{"formula": "RbLiO(001) surface", "sg": "Pnma, #62", "case": "Rb-terminated, with O beneath", "xc": "r2SCAN", "isotropic surface stress f (tensile positive) [N/m]": 0.0}
{"formula": "Ca2SnSe3(10-11) surface", "sg": "P-3m1, #164", "case": "terminated by half a layer of Sn, with Se beneath", "xc": "r²SCAN+rVV10", "isotropic surface stress f (tensile positive) [N/m]": 0.6}
{"formula": "rocksalt ScS(111) surface", "sg": "Fm-3m, #225", "case": "terminated by half a layer of S, with Sc beneath", "xc": "r2SCAN", "isotropic surface stress f (tensile positive) [N/m]": 1.4}
{"formula": "Y6RuO12", "sg": "R-3", "case": "(0001) surface, ending in 3 O over 3 O and 3 Y", "xc": "r2SCAN", "isotropic surface stress f (tensile positive) [N/m]": 1.5}